Computed values

crystal  symmetry  system  functional  remark  result
FeRu  Pm-3m  -  DFT-PBE  -  density of states within about 0.2 eV of the Fermi level 1.422 states/eV per atom; mean Fermi velocity 3.627 10⁵ m/s; spin polarisation near the Fermi level -9.93 %; largest spin moment on one atom 2.498 μB
B20 MnSi  P213  (001) surface, 8.9 Å film  DFT (r2SCAN)  -  density of states within about 0.2 eV of the Fermi level 0.574 states/eV per atom; spin polarisation near the Fermi level 13.01 %; largest spin moment on one atom 3.048 μB
orthorhombic ruthenium diboride  -  (100) face, 11.4 Å slab  DFT-PBE  -  density of states within about 0.2 eV of the Fermi level 0.263 states/eV per atom
CuMgSn  F-43m  (110) face, 4.4 Å slab  DFT-PBEsol  doubtful  density of states within about 0.2 eV of the Fermi level 0.523 states/eV per atom
Co$_{2}$Si$_{2}$Zr  I4/mmm  (100) face, 3.7 Å slab  DFT-PBE  -  density of states within about 0.2 eV of the Fermi level 0.947 states/eV per atom
CoCuSb$_{2}$Ti$_{2}$  R3m  (11-20) face, 6.3 Å slab  DFT (r2SCAN)  -  density of states within about 0.2 eV of the Fermi level 0.693 states/eV per atom
AlRu$_{2}$Ta  P4/mmm  (110) face, 6.5 Å slab  DFT-PBEsol  -  density of states within about 0.2 eV of the Fermi level 0.759 states/eV per atom
CoMnNiPt  -  (110) slab, thickness ≈ 8 Å, indices referred to the ordered cell, W substituted for the outermost Mn  DFT (r2SCAN)  -  density of states within about 0.2 eV of the Fermi level 0.716 states/eV per atom; spin polarisation near the Fermi level -31.13 %; largest spin moment on one atom 3.349 μB
BaCuCoAs2  I-4m2  (100) surface, 6.2 Å film  DFT-PBE  -  density of states within about 0.2 eV of the Fermi level 0.651 states/eV per atom; largest spin moment on one atom 0.010 μB
FeNi$_{3}$  -  (111) slab, ≈8 Å thick, Ni → Pd substitution at the outermost Ni sites  AM05  doubtful  density of states within about 0.2 eV of the Fermi level 0.753 states/eV per atom; spin polarisation near the Fermi level -51.57 %
β-tungsten monoboride  Cmcm  -  DFT-PBE  -  density of states within about 0.2 eV of the Fermi level 0.410 states/eV per atom; mean Fermi velocity 6.559 10⁵ m/s
Al$_{5}$W  P6$_{3}$22  (10-10) face, 8.5 Å slab  revPBE  -  density of states within about 0.2 eV of the Fermi level 0.493 states/eV per atom
AlGeNa  P4/nmm  -  DFT (r2SCAN)  -  density of states within about 0.2 eV of the Fermi level 0.101 states/eV per atom
PtPdSi2  Pmc21  (010) surface, 6.1 Å film  DFT-PBEsol  -  density of states within about 0.2 eV of the Fermi level 0.466 states/eV per atom
B11 CuTi  -  (001) face, 5.9 Å slab  DFT-PBE  -  density of states within about 0.2 eV of the Fermi level 2.384 states/eV per atom
Co$_{3}$CrO$_{8}$  R-3m  two-dimensional crystal, 1 ML  DFT (LDA)  -  density of states within about 0.2 eV of the Fermi level 0.831 states/eV per atom; largest spin moment on one atom 1.169 μB
As$_{2}$AuCo  P-3m1  (11-20) face, 5.8 Å slab  DFT (r2SCAN)  -  density of states within about 0.2 eV of the Fermi level 0.785 states/eV per atom
WReS4  Cm, no. 8  sheet, number of layers: 2  DFT-PBEsol  -  density of states within about 0.2 eV of the Fermi level 0.444 states/eV per atom
delta′-dititanium nitride  I4$_{1}$/amd  -  rev-vdW-DF2  -  density of states within about 0.2 eV of the Fermi level 0.425 states/eV per atom
chromium disilicide (CrSi$_{2}$)  I4/mmm  (110) face, 13.1 Å slab  DFT-PBEsol  doubtful  density of states within about 0.2 eV of the Fermi level 0.573 states/eV per atom
ordered Ga$_{0.5}$Al$_{0.5}$  R-3m  (10-10) face, 10.0 Å slab  DFT (r2SCAN)  doubtful  density of states within about 0.2 eV of the Fermi level 0.385 states/eV per atom
cobalt monoaluminide (CoAl)  R-3m  (10-10) face, 5.4 Å slab  revPBE  -  density of states within about 0.2 eV of the Fermi level 0.853 states/eV per atom; spin polarisation near the Fermi level -30.58 %; largest spin moment on one atom 1.365 μB
AuPt  -  (110) slab, ~12 Å slab cut parallel to {100} of the cubic parent structure, with Hg occupying the outermost Au sites  PW91  doubtful  density of states within about 0.2 eV of the Fermi level 0.851 states/eV per atom
Cu$_{2}$La  P6/mmm  -  PBE+D3(BJ)  -  density of states within about 0.2 eV of the Fermi level 0.617 states/eV per atom; mean Fermi velocity 5.372 10⁵ m/s